Simulation summary

[LAK] monoclinic Sn2Sb2Se5 (No. 8): calculated electronic band gap = 0.00 eV
[HSE] tetragonal Sr2PoS (No. 123): calculated electronic band gap = 2.57 eV
[SOGGA11] monoclinic Rb2AuCuSe2 (No. 12) (remark: without LO-TO splitting): highest optical phonon frequency at Γ = 290 cm^-1
[r²SCAN] monoclinic Hg3ZnSe3Te (No. 6): average Hg-site bond length (4 nearest neighbors) = 2.707 Å